Calculated properties

[HSE06 with spin-orbit coupling where it matters, at 300 K] tetragonal CaNdAlO4 (P4/nmm, no. 129) (remark: without spin-orbit coupling): HSE06 electron DOS mass = 0.80 m_0
[HSE06 with spin-orbit coupling where it matters, at 300 K] Ca4CdO5 (C2/m): HSE06 electron DOS mass = 0.43 m_0
[HSE06 with spin-orbit coupling where it matters, at 300 K] beta-TeO3: HSE06 electron DOS mass = 0.50 m_0
[HSE06 with spin-orbit coupling where it matters, at 300 K] Ga4Al2O9 (C2/m), carriers: electrons: HSE06 electron DOS mass = 0.37 m_0
[HSE06 with spin-orbit coupling where it matters, at 300 K] orthorhombic BaSiO3: HSE06 electron DOS mass = 0.43 m_0
[HSE06 with spin-orbit coupling where it matters, at 300 K] orthorhombic BaAl4O7 (Pmn21, no. 31): HSE06 electron DOS mass = 0.41 m_0
[HSE06 with spin-orbit coupling where it matters, at 300 K] triclinic Fe11Ti(PO4)8 (P-1, no. 2), carriers: electrons (remark: without spin-orbit coupling): HSE06 electron DOS mass = 5.39 m_0